Computed values

crystal, symmetry, functional, calculated band gap [eV]
GaIn2Sb3, "Cmcm, orthorhombic", HSE06, 0.00